diamond (C), point defect Ir(C), q = +1, without phonon-carrier scattering by PBEsol (partly with r2SCAN force constants) + T-matrix and Boltzmann transport (remark: the same calculation in r2SCAN missed its lab check on dopants that give free carriers; from a small supercell, whose images affect the defect strongly) → lattice thermal conductivity at 300 K (1e17 defects/cm³) 2280 W/(m K), lattice thermal conductivity at 300 K (1e18 defects/cm³) 2120 W/(m K), lattice thermal conductivity at 300 K (1e19 defects/cm³) 1470 W/(m K), lattice thermal conductivity at 300 K (1e20 defects/cm³) 478 W/(m K)
W(110) (clean surface), tetraisopropoxohafnium adsorbed on a full inhibitor layer of (dimethylamino)trimethylsilane (bound by SiMe3(NMe2) → SiC5H14N* + ½ H2; 2.0 per nm²), 1.48 nm² supercell by optB88-vdW//r2SCAN+rVV10 (remark: not checked against measurements) → molecular adsorption energy (negative if bound) -1.09 eV
the gas-phase dissociative ionization e⁻ + HfF2(NMe2) → HfF(NMe2)⁺ + F + 2 e⁻ by PBE0-D3(BJ)//ωB97X-D3(BJ) (remark: not checked against measurements) → thermochemical threshold energy at 0 K 13.11 eV
amorphous WO3 with 4.1 OH per nm² (a model of tungsten's native oxide), reaction [C4H12NSi]H* + Hf(NMe2)4 → [C4H12NSi]Hf(NMe2)3* + HNMe2 (Hf(NMe2)4 = tetrakis(dimethylamido)hafnium) at a full inhibitor layer of bis(dimethylamino)dimethylsilane (bound by SiMe2(NMe2)2 + 2 H* → SiC4H13N* + C2H7N; 2.0 per nm²), less one molecule per cell,, 1.46 nm² cell by r2SCAN+rVV10 (remark: one patch of a glass that a learned potential made) → Bader charge of the reacting H atom at the transition state 0.46 e, Bader charge of the reacting Hf atom at the transition state 2.39 e
gas-phase dissociation B(SMe)3⁻ → B(SMe)2 + SMe⁻ by ωB97M-V//ωB97X-D3(BJ) (remark: not checked against measurements; the ion is at best metastable) → dissociation energy at 0 K 2.11 eV
Mg and Hf co-doped wurtzite GaN (8.33% and 8.33% of cation sites, respectively), (0001) film, +2% epitaxial strain, one Ga40Mg4Hf4N48 SQS supercell, single-domain state by r2SCAN+rVV10 (remark: not checked against measurements) → piezoelectric constant e33 1.59 C/m², piezoelectric constant e31 -0.33 C/m², piezoelectric constant e15 -0.19 C/m², piezoelectric constant e31,f of a clamped film -0.88 C/m²
hydroxylated cubic bixbyite In2O3(111) at a bridging OH coverage of 3.4 per nm², band of the O-H stretch of OH bonded to three In (3 modes per cell), cell area 1.8 nm² by rev-vdW-DF2 (remark: not checked against measurements) → infrared intensity (per cell, field normal to the surface) 44 km/mol
gas-phase reaction [Ca(OtBu)2]2 → 2 Ca(OtBu)2 by a collision-limit estimate on PBE0-D3(BJ) (remark: not checked against measurements) → log10 of an upper bound on the high-pressure rate constant in s⁻¹ (200 °C) -6.6, log10 of an upper bound on the high-pressure rate constant in s⁻¹ (300 °C) -1.6, log10 of an upper bound on the high-pressure rate constant in s⁻¹ (400 °C) 1.9
decomposition of surface-bound CHC to surface-bound C2 and hydrogen adatom on Cu(111) by r2SCAN+rVV10//rev-vdW-DF2 (remark: the same calculation in rev-vdW-DF2 missed its lab check) → activation barrier from the adsorbed reactant 1.40 eV
α-quartz SiO2(0001) surface with a geminal silanol density of 9.7 nm⁻², ordered monolayer of the silanetriol C11H26O4Si (O-H* + R-Si(OH)3 → O-Si(OH)2R* + H2O, R = 11-hydroxyundecyl), coverage 4.87 molecules nm⁻², 1 per surface cell by optB88-vdW on rev-vdW-DF2 geometries (remark: this kind of calculation missed its lab check; such changes were mostly too negative; the silanes aren't cross-linked; includes a rearrangement of the surface) → change in work function on coating (the step in the vacuum level, with no band bending) -0.91 eV
the reaction cyclo[C(CF3)CHC(CF3)OSiO]* → SiOC(CF3)(CHC(CF3)(O))* on Rh(111) by harmonic transition-state theory on RPBE//rev-vdW-DF2 → log10 of the forward rate constant in s⁻¹ (200 °C) 6.9, log10 of the forward rate constant in s⁻¹ (300 °C) 7.9, log10 of the forward rate constant in s⁻¹ (400 °C) 8.5, log10 of the backward rate constant in s⁻¹ (300 °C) 11.4
a vacancy of O at the 180° domain wall on (010) in polar orthorhombic (Pca21) ZrO2, with the tetragonal pattern kept and the polar layers in register, charge 0, defect at (0.25, 0.75, 0.25) of the non-polar parent's cell, 3-fold O site, one defect per 54 Å² of wall, wall moving with oxygen staying in its cation tetrahedron by PBEsol on r2SCAN+rVV10 geometries (remark: not checked against measurements) → barrier for the wall to step through the defect (easier direction) 0.039 eV, barrier for the wall to step through the defect (harder direction) 0.117 eV, highest overall climb for the wall to pass the defect (easier direction) 0.216 eV, highest overall climb for the wall to pass the defect (harder direction) 0.216 eV, barrier for the same area of wall without the defect 0.098 eV
bare Ru(0001) following fluorine adsorption, 23.8 × 10¹⁴ cm⁻² F added, 0.76 nm² surface cell by r2SCAN+rVV10 (remark: a rebuilt layer, which a real surface needn't reach; from a provisional projection) → mean F-Ru ICOHP (added F bonded to 2 Ru) -2.36 eV, mean F-Ru bond order ICOBI (added F bonded to 2 Ru) 0.27
loss of Cl⁻ from SiH3Cl on gas-phase electron attachment to leave neutral SiH3 by B2GP-PLYP-D3(BJ)//ωB97X-D3(BJ) (remark: not checked against measurements) → thermochemical threshold energy at 0 K 1.07 eV
GaN(0001) slab in which three of every four top gallium atoms carry OH and the fourth carries H2O, reaction OH* + BuSH → SBu* + H2O (BuSH = butanethiol), 1.05 nm² supercell by optB88-vdW//r2SCAN+rVV10 (remark: not checked against measurements; other bonds change too; the polar slab has an unscreened field; the slab has a lower form) → reaction energy (from the separated reactants to the adsorbed products) -0.67 eV, reaction energy (from the separated reactants to the separated products) -0.14 eV, desorption energy of the gaseous product 0.53 eV
amorphous InGaO_x (In/Ga = 1/1), O atom (neighbours Ga at 1.85 Å (which has 4 O), Ga at 1.89 Å (4 O), In at 2.06 Å (4 O); 2.78 Å from the defect) at an O vacancy (charge +1; the missing O was bonded to 2 In and 1 Ga; nearest metals Ga at 2.0 Å, In at 2.1 Å, In at 2.2 Å, Ga at 3.7 Å and In at 3.7 Å) by HSE06 on r2SCAN geometries (remark: a learned potential made the glass; this form is never the stable one in HSE06) → net s spin on the atom (in its PAW sphere) 0.007 electrons, net p spin on the atom (in its PAW sphere) 0.036 electrons
monoclinic HfO2 (space group P21/c), Rh on Hf's site, net spin 1 μB at charge -2 and 0 μB at charge -3, in a metastable form at charge -3 by HISS (remark: a lower electronic state was found; such values missed their lab check) → relaxation energy (charge -2, from the geometry of charge -3) 2.24 eV, relaxation energy (charge -3, from the geometry of charge -2) 1.74 eV
a-InGaZnO (In:Ga:Zn = 3:1:1), O atom (neighbours Ga at 1.88 Å (which has 4 O), Zn at 2.04 Å (3 O), In at 2.12 Å (5 O), Zn at 2.15 Å (5 O); 2.56 Å from the defect) at an O vacancy (charge 0; the missing O was bonded to 2 In and 2 Zn; nearest metals In at 1.8 Å, Zn at 2.0 Å, Zn at 2.1 Å, In at 2.4 Å and Zn at 3.2 Å), broadening = 1 eV, energy calibrated to expt. ZnO peak by LAK with a full core hole on r2SCAN geometries (remark: not checked against measurements; a learned potential made the glass) → peak cross-section of the O K-edge absorption (1st of 2 peaks) 1.20 Mb, peak cross-section of the O K-edge absorption (2nd of 2 peaks) 0.87 Mb
the aqueous oxidation of the Ge-H bond of GeF3-H by peracetic acid, 3 further explicit waters, etchant at 1 mol/L, multistep oxidation by B3LYP-D4/C-PCM (remark: this method missed its lab check; ωB97M-V's barriers for Ge and SiGe are far above those from measured etch rates) → Gibbs energy rise at 25 °C (between the two points that set ωB97M-V's barrier) 86.0 kJ/mol
AlMe3 adsorbed on zinc-blende ZnS(110), with one H2S for each top Zn, a third of them split into SH and H, undissociated, 0.82 molecules/nm² by r2SCAN+rVV10 → deformation energy of the surface 0.10 eV, deformation energy of the adsorbate 0.26 eV, interaction energy of the deformed adsorbate and surface -1.32 eV, nonlocal dispersion term of the adsorption energy -0.30 eV
dissociation of HC3N⁺ into NCC and CH⁺ in the gas phase, parent molecule: cyanoacetylene by ωB97M-V//ωB97X-D3(BJ) (remark: not checked against measurements) → dissociation energy at 0 K 8.43 eV
amorphous InZnO_x (In/Zn = 1/3), O atom (bonded to 1 In and 3 Zn; 2.78 Å from the defect) at an O vacancy (charge 0; the missing O was bonded to 1 In and 3 Zn; nearest metals Zn at 1.4 Å, Zn at 1.8 Å, In at 2.0 Å, Zn at 2.5 Å and Zn at 3.1 Å) by HSE06 on r2SCAN geometries (remark: such values missed their lab check; a learned potential made the glass; the structure isn't a minimum in HSE06) → quadrupole coupling C_Q of ¹⁷O 2.12 MHz
a-InGaZnO (In:Ga:Zn = 2:1:1), In atom (bonded to 6 O at 2.07 to 2.32 Å), defect-free, melt-quenched sample 3 by LAK on r2SCAN geometries (remark: such values missed their lab check, which had only other elements; a learned potential made the glass) → quadrupole coupling C_Q of ¹¹⁵In -210 MHz
alpha-phase Al2O3 with a clean exposed (0001) plane, ordered monolayer of the carboxylic acid C12H24O3 (R-COOH → RCOO* + H*, R = 11-hydroxyundecyl, H* on a surface anion), coverage 3.41 molecules nm⁻², 2 per surface cell by r2SCAN+rVV10 on rev-vdW-DF2 geometries (remark: not checked against measurements) → reaction energy per molecule (from the uncoated surface and the gas, negative if favourable) -3.33 eV